- beta-B₄Gd₂O₉: HSE06 hybrid DFT high-frequency dielectric constant ε∞ 3.36, optical index n 1.83, birefringence δ 0.040, electronic zero-frequency reflectivity R(0) 0.086, electronic polarizability 14.9 Å³ per formula unit
- Ge4Te3Se (R3m): r²SCAN and r²SCAN+rVV10 high-frequency dielectric constant ε∞ 36.1, ionic permittivity 56.4, optical index n 6.01, birefringence δ 0.606, electronic zero-frequency reflectivity R(0) 0.511, electronic polarizability 46.4 Å³ per formula unit
- AlLiMo₂O₈ (P1̄): HSE06 hybrid DFT high-frequency dielectric constant ε∞ 3.32, optical index n 1.82, birefringence δ 0.040, electronic zero-frequency reflectivity R(0) 0.085, electronic polarizability 15.6 Å³ per formula unit
- AsBiTe₃ (P2₁/m): r²SCAN and r²SCAN+rVV10 high-frequency dielectric constant ε∞ 25.1, optical index n 5.01, birefringence δ 1.273, electronic zero-frequency reflectivity R(0) 0.445, electronic polarizability 34.9 Å³ per formula unit, largest ωLO among the polar modes 196 cm⁻¹
- KPuP2S7 (P21/c): r²SCAN and PBEsol+U high-frequency dielectric constant ε∞ 5.05, ionic permittivity 3.58, optical index n 2.25, birefringence δ 0.297, electronic zero-frequency reflectivity R(0) 0.148, electronic polarizability 37.6 Å³ per formula unit
- BaO₈Si₃Zn (P1̄): r2SCAN meta-GGA high-frequency dielectric constant ε∞ 2.61, ionic permittivity 4.16, optical index n 1.62, birefringence δ 0.028, electronic zero-frequency reflectivity R(0) 0.055, electronic polarizability 15.8 Å³ per formula unit
- In(TeO3)Cl (P21/c): HSE06 hybrid DFT high-frequency dielectric constant ε∞ 3.94, optical index n 1.99, birefringence δ 0.207, electronic zero-frequency reflectivity R(0) 0.109, electronic polarizability 11.6 Å³ per formula unit
- C₄K₃N₄O₂Tc (P1̄): HSE06 hybrid DFT high-frequency dielectric constant ε∞ 2.42, optical index n 1.55, birefringence δ 0.079, electronic zero-frequency reflectivity R(0) 0.047, electronic polarizability 20.5 Å³ per formula unit